Simulation summary

PSG with a 1:8 P:Si atomic ratio (modeled as Si<sub>32</sub>P<sub>4</sub>O<sub>74</sub>), reaction Si-O + HCl → Si-Cl + H-O of one molecule with one Si-O bond, scissile bond of 1.63 Å chosen to give a low-energy product, attacked Si center 4-fold coordinated by O, departing O 2-fold by Si with a bond angle of 137° by r2SCAN+rVV10 (remark: this method missed its lab check on reaction energies; the glass is a bond-switching model) -> reaction energy (from the free gas and the empty glass, negative if favourable) -0.27 eV
bond scission of adsorbed NHNH that gives NHN* and H* on molybdenum (321) by RPBE//rev-vdW-DF2 (remark: not checked against measurements) -> reaction energy (each species adsorbed separately) -0.38 eV
SiH<sub>3</sub>SiH<sub>2</sub>SiH<sub>2</sub>* dissociation to SiH<sub>3</sub>SiH<sub>2</sub>* and SiH<sub>2</sub>* on the silicon-terminated hexagonal MoSi<sub>2</sub>(10-11) surface by rev-vdW-DF2 (remark: not checked against measurements; a bond is so stretched that an adsorbate may be little more than its pieces) -> reaction energy (each species adsorbed separately) -0.64 eV
pristine TiN(100), reaction [C5H7O2]* + Ru(C6H6)(chd) → [C5H7O2]Ru(C6H6)* + chd (Ru(C6H6)(chd) = (benzene)(1,3-cyclohexadiene)ruthenium) at a full inhibitor layer of acetylacetone (enol) (bound by Hacac → C5H7O2* + ½ H2; 3.4 per nm²), less one molecule per cell,, surface cell area 1.78 nm² by optB88-vdW//r2SCAN+rVV10 (remark: not checked against measurements) -> reaction energy (from the separated reactants to the adsorbed products) 0.73 eV
surface reaction Al(C<sub>2</sub>H<sub>5</sub>)<sub>2</sub>(acac)(ads) → Al(C<sub>2</sub>H<sub>5</sub>)<sub>2</sub>(ads) + acac(ads) on Al/Rh-terminated RhAl(110), acac: acetylacetonate by optB88-vdW//rev-vdW-DF2 (remark: this method puts whole depositions too far uphill) -> reaction energy (each species adsorbed separately) 0.86 eV
bond scission of adsorbed CH<sub>3</sub>NCCH that gives CH<sub>2</sub>NCCH* and H* on ruthenium (10-11) by rev-vdW-DF2 (remark: not checked against measurements) -> reaction energy (each species adsorbed separately) -0.01 eV
hfac* + CH<sub>3</sub>OH* → Hhfac* + CH<sub>3</sub>O* on Rh(211), Hhfac: hexafluoroacetylacetone (enol), hfac: hexafluoroacetylacetonate by rev-vdW-DF2 (remark: not checked against measurements) -> reaction energy (each species adsorbed separately) -0.36 eV
SiBrCl* → SiCl* + Br* on the Si/Ti-terminated C54-TiSi<sub>2</sub>(131) surface (lattice parameters a < b < c) by rev-vdW-DF2 (remark: not checked against measurements) -> reaction energy (each species adsorbed separately) -0.15 eV
amorphous SiO<sub>2</sub> with one OH group per six Si atoms (Si<sub>36</sub>O<sub>75</sub>H<sub>6</sub> model), reaction Si-OH + H2 → Si-H + H2O of one molecule with one Si-OH bond, for a single site chosen for its low-energy transition state, bond length 1.62 Å, the Si under attack bound to 4 O and the departing O to 1 H and 1 Si at 114° to that bond by PBE0-D3(BJ) on r2SCAN+rVV10 geometries (remark: the same calculation in r2SCAN+rVV10 missed its lab check on reaction energies; the glass is a bond-switching model) -> reaction energy (from the free gas and the empty glass, with the by-product removed to the gas, negative if favourable) 1.04 eV
amorphous Si<sub>3</sub>N<sub>4</sub> with surface densities of 4.3 NH<sub>2</sub> and 4.3 NH per nm², reaction N-H* + SiMe2(C2H4CF3)(NMe2) → N-SiMe2(C2H4CF3)* + HNMe2 (SiMe2(C2H4CF3)(NMe2) = (dimethylamino)dimethyl(3,3,3-trifluoropropyl)silane), surface cell area 1.16 nm² by r2SCAN+rVV10 (remark: not checked against measurements; its edge-sharing tetrahedra may be unusually reactive; one patch of a glass that a learned potential made; the slab has a lower form) -> reaction energy (from the separated reactants to the adsorbed products) -1.01 eV, reaction energy (from the separated reactants to the separated products) -0.58 eV, desorption energy of the gaseous product 0.44 eV
scission of CH<sub>3</sub>CH(CH<sub>3</sub>)NC(CH<sub>3</sub>)NC(CH<sub>3</sub>)CH<sub>3</sub>* into CH<sub>3</sub>CH(CH<sub>3</sub>)NC(CH<sub>3</sub>)NC(CH<sub>2</sub>)CH<sub>3</sub>* and H* on the (100) face of the δ phase of Ni<sub>2</sub>Si terminated by Ni (axes b < a < c) by r2SCAN+rVV10//rev-vdW-DF2 (remark: not checked against measurements) -> reaction energy (each species adsorbed separately) -0.11 eV
a-SiO<sub>2</sub> (4.1 OH/nm²), reaction C6H4N3* + H2O → benzotriazole + OH* at a full inhibitor layer of benzotriazole (bound by benzotriazole + OH* → C6H4N3* + H2O; 2.1 per nm²), surface cell area 1.45 nm² by rev-vdW-DF2//r2SCAN+rVV10 (remark: r2SCAN+rVV10 missed its lab check on layers' densities and losses; one patch of a glass that a learned potential made; the slab has a lower form) -> reaction energy (from the separated reactants to the adsorbed products) -0.92 eV, reaction energy (from the separated reactants to the separated products) -0.22 eV, desorption energy of the gaseous product 0.70 eV
the reaction TaCp(CO)3* → Ta(CO)3* + (Cp)* on Si-terminated TaSi2(10-12) by r2SCAN+rVV10//rev-vdW-DF2 (remark: this method puts whole depositions too far uphill; the surface itself rearranges) -> reaction energy (each species adsorbed separately) 0.53 eV
Zr<sub>2</sub>Al<sub>2</sub>O<sub>7</sub> in non-crystalline form, reaction Al-O + NH3 → Al-NH2 + H-O of one molecule with one Al-O bond, scission of one typical 1.78 Å bond, first shell of attacked Al: 5 O, of departing O: 2 Al + 1 Zr, O-centered angles involving this bond 95° and 136° by r2SCAN on r2SCAN+rVV10 geometries (remark: the same calculation in r2SCAN+rVV10 missed its lab check on reaction energies; a learned potential made the glass; other bonds change too; the search is unsure in glasses with a metal; the attacked bond doesn't fully break; includes a lasting rearrangement of the glass) -> reaction energy (from the free gas and the empty glass, negative if favourable) 1.75 eV
trigonally bonded (sp²) a-BN, reaction B-N + HF → B-F + H-N of one molecule with one B-N bond, attack on the B of an BN3 unit at one 1.48 Å bond chosen for a low saddle point, leaving N shared by 3 B at 102° and 143° to that bond by rev-vdW-DF2 on r2SCAN+rVV10 geometries (remark: the same calculation in r2SCAN+rVV10 missed its lab check on reaction energies; the glass is a bond-switching model; other bonds change too) -> reaction energy (from the free gas and the empty glass, negative if favourable) -2.65 eV
clean (110) facet of W, reaction Ru(EtCp)2 → C14H17Ru* + H* (by C-H scission; Ru(EtCp)2 = bis(ethylcyclopentadienyl)ruthenium) at a full inhibitor layer of butylphosphonic acid (bound by BuPO3H2 → PC4H10O3* + ½ H2; 5.4 per nm²), less one molecule per cell,, surface cell area 1.48 nm² by optB88-vdW//r2SCAN+rVV10 (remark: not checked against measurements; the reference layer relaxed to a lower form) -> reaction energy (from the separated reactants to the adsorbed products) 0.95 eV
the reaction CH3O* → CH3* + O* on Pt(111) by RPBE//rev-vdW-DF2 (remark: not checked against measurements) -> reaction energy (each species adsorbed separately) -0.34 eV
hydroxylated wurtzite ZnO(0001), with 5.6 bridging OH per nm², reaction O-H* + GaMe3 → O-GaMe2* + CH4 (first ligand exchange), 1.08 nm² cell by HSE06-D3(BJ)//r2SCAN+rVV10 (remark: not checked against measurements; the polar slab has an unscreened field) -> reaction energy (from the separated reactants to the separated products) -2.07 eV, reaction energy (from the separated reactants to the adsorbed products, before desorption) -2.21 eV, desorption energy of the gaseous product 0.14 eV
the reaction SiI(CH3)2* → SiICH3* + CH3* on Cu(111) by RPBE//rev-vdW-DF2 (remark: not checked against measurements; an adsorbate has partly split) -> reaction energy (each species adsorbed separately) 2.98 eV
decomposition of surface-bound CH<sub>2</sub>C(C)CCH to CH<sub>2</sub>CC* and CHC* on Ru/Si-terminated CsCl-type RuSi (110) by RPBE//rev-vdW-DF2 (remark: not checked against measurements) -> reaction energy (each species adsorbed separately) 0.03 eV
the reaction HMe-amd* → Me-amd* + H* on Al/Co-terminated CoAl(110), HMe-amd: N,N'-dimethylacetamidine, Me-amd: N,N'-dimethylacetamidinate by r2SCAN+rVV10//rev-vdW-DF2 (remark: not checked against measurements; the slab's lower magnetic state isn't used) -> reaction energy (each species adsorbed separately) -0.63 eV
*AlCl₃F → *AlCl₃ + *F on Al₃Ta(110) (Al-terminated) by RPBE//rev-vdW-DF2 (remark: this method puts whole depositions too far uphill) -> reaction energy (each species adsorbed separately) 0.01 eV
*CH<sub>3</sub>OH → *CH<sub>3</sub>O + *H on NiSi<sub>2</sub>(111) (Si-terminated) by RPBE//rev-vdW-DF2 (remark: not checked against measurements) -> reaction energy (each species adsorbed separately) -1.09 eV
α-AlF<sub>3</sub> (01-12) surface with one additional AlF<sub>3</sub> unit on it, ligand transfer F* + Si(CH3)4 → CH3* + SiF(CH3)3, which hands CH3 to the added Al atom (originally bonded to 5 F), 1.92 nm² supercell by ωB97M-V//r2SCAN+rVV10 (remark: not checked against measurements; the product has a lower form) -> reaction energy (from the separated reactants to the separated products) 0.54 eV, desorption energy of the gaseous product 1.61 eV